DFT results

N3≡Ga• dangling bond near the Si3N4/Al0.25Ga0.75N polar-face interfaces, 0.6 Å into the Al0.25Ga0.75N from interface 1, the metal face, (0001), of Al0.25Ga0.75N against Si3N4 / TASK (remark: one site in one model; a metastable level in HSE06; the defect moves or rebonds away from this site; the same calculation in HSE06 failed its lab check on Si and SiC) / thermodynamic charge-state transition energy (0/-1) from the valence band top of Al0.25Ga0.75N 2.07 eV
near-interface N-Ga3 dangling bond for Al2O3 on Al0.25Ga0.75N(0001), 1.2 Å into the Al0.25Ga0.75N from interface 2, the N face, (000-1), of Al0.25Ga0.75N against Al2O3 / HSE06 (remark: one site in one model; this method failed its lab check on Si and SiC) / thermodynamic charge-state transition energy (0/-1) from the valence band top of Al0.25Ga0.75N 1.53 eV